Computed values

amorphous SiO2 with 4.1 OH per nm², C atom (in C2H5Ga; bonded to 2 H, C and Ga) of the adsorbed product of the step O-H* + O-GaEt2* → (O)2GaEt* + C2H6 (earlier: GaEt3 binds at O-H and loses Et as C2H6), coverage 0.69 per nm² by PBEsol ΔSCF on r2SCAN+rVV10 geometries (remark: its lab check passed, but had no case like this; one small patch, and a learned potential made the glass; the surface is metastable, as it has a lower form; the product may have lower forms) -> EB(C 1s) (adsorbate-free surface E_vac = 0, calibrated to one experimental line) 290.59 eV